Computed values

Calculations on BaCd₂AgSi (I4mm) with PET-OMAD-S (machine-learned potential) yield a volume per atom of 24 Å3/atom.